1. CaPt4Ag (space group F-43m), neutral H interstitial, 24-atom cell, from the pure elements: PBEsol ΔE_f 0.16 eV
2. KAgCdS2 (space group P2/c), neutral S_i defect, 30-atom supercell, elemental reference states: r2SCAN+SOC (remark: doubtful: it includes the strain energy of another functional's geometry) ΔE_f 0.48 eV
3. Hf5VC2N4 (space group P3m1), neutral Hf-on-V antisite, 48-atom cell, from the pure elements: r2SCAN (remark: doubtful: the cells may differ in a second way, such as a distortion that only some of them made, so their differences needn't come from the stated change) ΔE_f -1.64 eV
4. Ta2Nb3VC3 (space group P3m1), neutral Nb_Ta defect (site 2 of 2), 36-atom supercell, elemental reference states: r2SCAN ΔE_f 0.18 eV